Computed values

Crystal & Case & Theory & Remark & Result \\
\hline
Mg-for-Si substitution at the (131) twin interface in TiSi$_2$ with the C54 structure & one solute atom per 0.73 nm², with a the shortest axis and c the longest & DFT (PBEsol) & not checked against measurements & energy change on moving the solute from a substitutional site in bulk TiSi$_2$ to the most stable segregation site -0.74 eV \\
Cl_Ti at the coincidence-site interface between C54 TiSi$_2$(001) and wz-AlN(000$\bar{1}$) terminated by N & substituting on the most compressed Ti site, one solute atom per 0.79 nm², matched at 4:9 surface cells, rotated by 0.1°, AlN strained by 2.5% and 1.9%, with a the shortest axis and c the longest & r2SCAN meta-GGA & not checked against measurements; an idealized interface, with no sites tried inside the AlN; the solute relaxes over 1 Å off that site & solute segregation energy, referenced to a substitutional site in bulk TiSi$_2$ (negative values favour segregation) -2.49 eV \\